Compound; Symmetry; Theory; Magnetization M [Bohr magnetons per atom]
Cs2Ge2SiO7; #5; r2SCAN+rVV10; 0.00